Calculated properties

beta-HgS (F-43m), -3.6% uniaxial strain along [111] by sX-LDA => elastic strain energy 8.569 meV/atom, uniaxial normal stress (compression negative) -2.368 GPa
ordered Hf0.5Zr0.5VSe4 (P2/m, no. 10), pressurized to 3 GPa by rev-vdW-DF2 => distance from hafnium to the furthest atom in its first coordination sphere 2.633 Å, ΔV/V -6.600 %